Formula, Symmetry, Case, Method, Remark, Result
triclinic Rh₂CoNi₅Ag₄, P1, -, HSE12s, -, "near-Fermi-level density of states (DOS, window half-width ≈ 0.4 eV) 0.279 states/eV per atom; degree of spin polarisation around EF -15.13 %"
(001)-oriented monoclinic La₂GaN₃ surface, C2/c, 5.9 Å thick layer, HSE06, -, calculated smallest valence-to-conduction band gap at the same k-point 2.380 eV
ZrPtSe2Te2, P-3m1, -, r2SCAN+rVV10, -, "near-Fermi-level density of states (DOS, window half-width ≈ 0.4 eV) 0.289 states/eV per atom"
(112̄0)-oriented L11 AuCu surface, -, 12.7 Å thick layer, r2SCAN, -, "near-Fermi-level density of states (DOS, window half-width ≈ 0.2 eV) 0.315 states/eV per atom"
orthorhombic Y₃RuO₇, C222₁, "Zr_Y (6-fold site), 1/12 substitution", r2SCAN, not the ground state, substitutional energy -0.14 eV
rhombohedral TaSi₆C₇, R3m, -, HSE06, -, enthalpy of formation -0.18 eV per atom
La2RhPdGe4, Pm, "neutral La vacancy (next to 10 Ge, 4 Pd and 1 Rh), 32-atom cell, from the pure elements", HSE06, doubtful: it includes the strain energy of another functional's geometry, defect formation enthalpy ΔHf 5.01 eV
(112̄0)-oriented rhombohedral SrUO₄ surface, -, 7.8 Å thick layer, HSE06, -, surface energy γ 0.77 J/m^2